Sr₃SbO₆ in R3̄, no. 148, Y_Sr center (site 1 of 2), 1 in 12; HSE06 hybrid DFT; substitution energy -5.7 eV
ordered Ga₀.₇₅Al₀.₂₅P₀.₇₅As₀.₂₅ in Pmm2, no. 25, neutral V_Ga center (site 3 of 3), 32-atom cell; SCAN+rVV10 (remark: doubtful: the moment doesn't fit the electron count, so bands are partly filled on this k-mesh); net spin moment of the cell 1.873 μB; largest spin moment on one atom 0.294 μB
CdGe₂O₅ in P1̄, no. 2, Cu_Cd center, 1 in 4; r²SCAN+rVV10; net spin moment of the cell 1 μB; largest spin moment on one atom 0.705 μB
K₃LaF₆ in C2/m, no. 12, Gd_La center, 1 in 4; HSE06 hybrid DFT; calculated widest gap near the Fermi level 7.916 eV; calculated gap between filled and empty levels 7.916 eV; net spin moment of the cell 7 μB; largest spin moment on one atom 6.916 μB
CuO (cupric oxide) in P4₂/mmc, no. 131, Ge_O center, 1 in 16; DFT (PBEsol); substitution energy 2.6 eV
YPt₂B₂C (yttrium platinum borocarbide) in I4/mmm, no. 139, N_C center, 11.1% N; HSE06 hybrid DFT; density of states within about 0.4 eV of the Fermi level 0.240 states/eV per atom
Ti₂RuNi₂Al₅ in P4/mmm, no. 123; r²SCAN+rVV10 (remark: doubtful: it includes the strain energy of another functional's geometry); energy of formation -0.6 eV per atom
Ba2SrAg6 in P-31m, neutral H interstitial, 27-atom cell; r2SCAN meta-GGA; largest shift of a host atom 0.098 Å
CaLaInGa in F-43m, (110) surface, 5.3 Å film; DFT (PBEsol); density of states within about 0.2 eV of the Fermi level 1.000 states/eV per atom
LaPdTl in P31m, no. 157, neutral Nᵢ center, 27-atom cell, from the pure elements; r2SCAN meta-GGA; defect formation energy -0.7 eV
Ag5Cu4 in I4/mmm; MACE-MPA-0 (machine-learned potential); energy of formation 0.0 eV per atom
ordered InGaTe₁.₅S₁.₅ in Cm, no. 8; BEEF-vdW; onset of strong absorption (10 per μm) 1.666 eV; reflectance at 589 nm 33.84 %; refractive index at 589 nm 3.529; extinction coefficient at 589 nm 0.907; refractive index at 193 nm 1.477